Calculated properties

Within GW (G0W0 from r2SCAN), a nitrogen dopant on an oxygen site (N(O)) (site 8 of 8) in ordered AlTa₀.₅Nb₀.₅O₄ (space group Cm) (doped with 6.25% nitrogen) is found to have a calculated max. energy gap near EF of 2.697 eV and a calculated HOMO-LUMO gap of 2.697 eV.
A silicon dopant on a carbon site (Si(C)) in Cr₄GeC₂As (space group P6̄m2) (1 in every 8 substituted) was studied in r2SCAN, where its density of states within about 0.4 eV of the Fermi energy equals 0.567 states/eV per atom, its degree of spin polarisation around EF equals 28.90 %, its total magnetic moment per cell equals 30.43 Bohr magnetons and its highest spin magnetic moment among all atomic sites equals 2.511 Bohr magnetons.
Within LDA, the (112̄0) surface of lanthanum scandium phosphide (LaScP₂) (space group R3̄m) (11.9 Å thin film) (remark: doubtful: it includes the strain energy of another functional's geometry) is found to have a surface energy γ of 1.5 J/m².
Mn3Fe4Co2Ni (space group Pmmm) was studied in PBEsol (remark: doubtful), where its E_form equals 0.0 eV per atom.